Simulation summary

formula, symmetry, theory, remark, formation energy [eV per atom], experimental value
NiAl, R-3m, DFT (LDA), doubtful: it includes the strain energy of another functional's geometry, -0.41, "NiAl (CsCl type, Pm-3m): formation enthalpy -28.3 kcal/mol (298 K)"
scandium orthoaluminate, "Cm, monoclinic", DFT (LDA), -, -3.51, -
ordered Cs0.5Li0.5NbS3, "R32, rhombohedral", DFT-PBEsol, -, -0.93, -
Sc3BAlN5, "Cm, monoclinic", DFT-PBEsol, -, -1.39, -
Y2BiP3, "P-6m2, hexagonal", DFT-PBE, doubtful: it includes the strain energy of another functional's geometry, -0.84, -
ordered Ga0.5Al0.5Se0.5S0.5, "P3m1, trigonal", optB88-vdW, doubtful: it includes the strain energy of another functional's geometry, -0.83, -
PbV3O8, "Cmmm, orthorhombic", DFT-PBEsol, -, -2.01, -
Y4P2S3, "P-6m2, hexagonal", DFT-r2SCAN, -, -1.86, -
TaSTe, "P-6m2, hexagonal", vdW-DF-C09, doubtful: it includes the strain energy of another functional's geometry, -0.79, -
ordered PbS0.5Te0.5, "C2, monoclinic", DFT-r2SCAN, doubtful: it includes the strain energy of another functional's geometry, -0.56, -
Sc5Ga2N7, "R-3m, rhombohedral", DFT-PBE, -, -1.34, -
BaCrOF4, Fdd2, PBE+U, -, -3.19, -
La2ScAlO6, I4/m, BLYP, doubtful: it includes the strain energy of another functional's geometry, -3.57, -
Na2CdPb, F-43m, DFT-r2SCAN, -, -0.24, -
ordered In0.75Al0.25N, "Cm, monoclinic", DFT-PBEsol, -, -0.35, -
phosphorus(III) bromide, "P63, hexagonal", SevenNet-l3i5+D3(BJ) (machine-learned potential), -, -0.58, -
BiSb3Se6, "Cm, monoclinic", PBE+D3(BJ), -, -0.30, -
TiSnTe4, "P2/m, monoclinic", DFT (LDA), doubtful: it includes the strain energy of another functional's geometry, -0.36, -
WSnS2Te2, "P-6m2, hexagonal", DFT (LDA), doubtful: it includes the strain energy of another functional's geometry, -0.17, -
HfNbRu2Mo4, P4/mmm, DFT-PBEsol, -, 0.07, -
rocksalt lithium chloride, "Fm-3m, cubic", vdW-DF, -, -2.09, "formation enthalpy -408.7 kJ/mol, or -2.1179 eV/atom (298.15 K)"
ordered In0.75Ga0.25P0.5As0.5, "Pmm2, orthorhombic", DFT (LDA), -, -0.23, -
BaCaHf2O6, P4/mmm, MS2, doubtful: it includes the strain energy of another functional's geometry, -3.48, -
LaPIn2O6, "P-3m1, trigonal", MACE-MPA-0+D3(BJ) (machine-learned potential), -, -1.81, -
CdIn2SnSb4, "Cm, monoclinic", DFT-PBE, doubtful: it includes the strain energy of another functional's geometry, -0.05, -
ordered WS0.75SeTe0.25, "P3m1, trigonal", rev-vdW-DF2, -, -0.61, -
ordered Sc0.5In0.5N, "P3m1, trigonal", PET-MAD-S 1.6 (machine-learned potential), -, -1.02, -
ordered MnSb0.75As0.25, "P-6m2, hexagonal", MACE-MPA-0 (machine-learned potential), doubtful: it relaxed to a cell whose proportions differ from the given one's by over 8%, -0.10, -
CaLi9Co2, "P6/mmm, hexagonal", LAK, doubtful: it includes the strain energy of another functional's geometry, 0.26, -
Ta2WZrSi4, "Pmm2, orthorhombic", DFT-PBEsol, doubtful: it includes the strain energy of another functional's geometry, -0.31, -
NbPI, P-6m2, DFT-r2SCAN, doubtful: it includes the strain energy of another functional's geometry, -0.24, -
ordered Si1.5Sn0.5C, "P321, trigonal", PET-OMat-S (machine-learned potential), -, 0.32, -